Calculated properties

With DFT (PBE), we obtain for orthorhombic Pb₂Ga₂ZrCa in Amm2, no. 38 a density of states within about 0.2 eV of the Fermi energy of 0.551 states/eV per atom.